DFT results

film of orthorhombic MoP2(010) on t-HfO2(001) / r²SCAN+rVV10 (remark: this method failed a lab check: work of separation) / work of separation (WoS): 0.83 J/m^2
MgSiN2(100)–Li(110) interface / r²SCAN+rVV10 with HSE06 band edges / barrier height Φ_Bn: 2.84 eV
a-SiO2/largely crystalline HfO2 stack with a dipole layer of 75% Ga/25% La oxide / DFT-r2SCAN (remark: a learned potential made the glass) / ΔVt: -0.151 V / extra thickness: 2.252 Å / (E − E_crystalline oxide) per cation: 0.006 eV
interface of Ga0.6875Al0.3125N with Ga0.25Al0.75N, coherently strained to (0001)-oriented AlN / HSE06 + SOC (remark: this method failed a lab check: barrier for holes) / barrier height for holes going from Ga0.6875Al0.3125N to Ga0.25Al0.75N: 0.488 eV
F-43m SiGe(110) on F-43m AlAs(110) / r²SCAN+rVV10 (remark: not checked against measurements) / barrier height for holes going from SiGe to AlAs: 0.89 eV / barrier height for electrons going from AlAs to SiGe: -0.10 eV
ZrO2 covered by crystalline Ru3Ti, interfacial oxygen 4.5 nm⁻² / r²SCAN with HSE06 band edges (remark: a learned potential made the glass; doubtful) / barrier height Φ_Bp: 3.642 eV
film of cubic MgPd(111) on orthorhombic TiGe2(010) / r²SCAN+rVV10 / work of separation (WoS): 2.32 J/m^2 / shortest interatomic distance across the interface: 2.29 Å / work function difference (MgPd minus TiGe2): -0.20 eV
interface of In0.625Ga0.375As0.625P0.375 with In0.75Ga0.25As0.875P0.125, coherently strained to (001)-oriented InP / HSE06 + SOC / barrier height for electrons going from In0.625Ga0.375As0.625P0.375 to In0.75Ga0.25As0.875P0.125: -0.185 eV / barrier height for holes going from In0.625Ga0.375As0.625P0.375 to In0.75Ga0.25As0.875P0.125: -0.121 eV / theoretical band gap of In0.625Ga0.375As0.625P0.375: 0.871 eV / theoretical band gap of In0.75Ga0.25As0.875P0.125: 0.565 eV